With r²SCAN, we obtain for ZnAlCrSe4 in Imma a magnetic moment of 0.0 Bohr magnetons per atom.
Calculations on RaCN2 in R-3m with r2SCAN+rVV10 yield a magnetic moment of 0.0 Bohr magnetons per atom.
Calculations on KMn2F5 in Cmmm with r2SCAN+U yield a magnetic moment of 0.0 Bohr magnetons per atom.
With HSE06, we obtain for Mo2O3 in Pbcn a magnetic moment of 0.0 Bohr magnetons per atom.
With r2SCAN+rVV10, we obtain for Mg2GeTe4 in Pnma a magnetic moment of 0.0 Bohr magnetons per atom.
Calculations on Cu2O in Cmme with r2SCAN+U+rVV10 yield a magnetic moment of 0.0 Bohr magnetons per atom.
With r2SCAN+rVV10, we obtain for SrFe2OS2 in Pmmn a magnetic moment of 0.0 Bohr magnetons per atom.
Calculations on LiCd15Ge15BiAs32 in P-4 with HSEsol yield a magnetic moment of 0.0 Bohr magnetons per atom.
With HSE06, we obtain for Li4ZnTeO6 in Fdd2 a magnetic moment of 0.0 Bohr magnetons per atom.
Calculations on Tl2ReTc3O16 in P-1 with r2SCAN+rVV10 yield a magnetic moment of 0.0 Bohr magnetons per atom.
Calculations on Zn7Ga14Ge10N32 in Pm with r²SCAN yield a magnetic moment of 0.0 Bohr magnetons per atom.
Calculations on AlTaMoO6 in P2_1/c with r2SCAN+rVV10 yield a magnetic moment of 0.0 Bohr magnetons per atom.
With r²SCAN, we obtain for alpha-Ce in Fm-3m a magnetic moment of 0.0 Bohr magnetons per atom.
With r2SCAN+rVV10, we obtain for Sr8Sn8HF31 in P1 a magnetic moment of 0.0 Bohr magnetons per atom.
Calculations on ordered In0.5Al0.5P in P4_12_12 with r2SCAN+rVV10 yield a magnetic moment of 0.0 Bohr magnetons per atom.
Calculations on titanite (CaTiSiO5) in C2/c with r²SCAN yield a magnetic moment of 0.0 Bohr magnetons per atom.